DFT results

[ωB97M-V/C-PCM//B3LYP-D4] aqueous-phase scission of the gallium–oxygen bond in GaF2(H2O)-OGa(OH)2(H2O) (a molecular model for Ga2O3) by H3PO4, 3 additional explicit water molecules, 1 M etchant, pathway in which the metal first binds the incoming group (remark: this method missed its lab check; the metal has fewer neighbors than in many solids, so may react far more easily than its film; the metal may hold too few waters; ωB97M-V's barriers on metals are below measured ones; forms with a further bridge, which can be much lower, were left out): Gibbs free energy barrier at 25 °C (largest rise from the reactants or any preceding minimum) = 53.7 kJ mol⁻¹, log₁₀(k_TST/s⁻¹) per bond (25 °C, [etchant] = 1 M) = 3.4
[r²SCAN with HSE06 band edges] alpha-Si3N4, interstitial Ti (remark: a lower state may be missing; such peaks were too low in GaN): photoluminescence peak energy for radiative recombination of a valence-band hole with the defect in charge state +1 = 3.05 eV